First-principles data

Pb2ZnSnTe4 (lead zinc tin telluride) (space group R-3m, #166) by OFR2 => density of electronic states g(E) within roughly 0.2 eV on either side of the Fermi level 0.055 states/eV per atom
Sc2PbHfO6 (scandium lead hafnium oxide) (space group R3, #146), on the lattice of Sc2PbTiO6 by r²SCAN => calculated energy gap 3.68 eV
Cu2CdSnTe4 (space group I-42m), +2.25% uniaxial strain along [100] by r²SCAN => lowest optical phonon frequency at Γ (imaginary shown as negative) 43.78 cm-1
KTlS3 (potassium thallium sulfide) (space group Cmc2_1, #36) by evGW@r²SCAN => calculated Eg^dir 2.464 eV
V2Nb2CN3 (space group Amm2, #38) by GGA-PBEsol => ρ(300 K) 24.4 uOhm cm
intermetallic CoCu8 (space group I4/mmm, #139) by r²SCAN (remark: without LO-TO splitting) => maximum zone-center phonon frequency (no LO-TO splitting) 241 cm-1
intermetallic ZrIr2Li (space group P4/mmm, #123), on the lattice of ZrIr2Zn by LDA (remark: doubtful) => mean carrier speed at the Fermi energy 4.650 10⁵ m/s
BaMgCu2P2 (space group P-3m1) by PET-MAD-S 1.6 (machine-learned potential) => ΔEf -0.72 eV atom⁻¹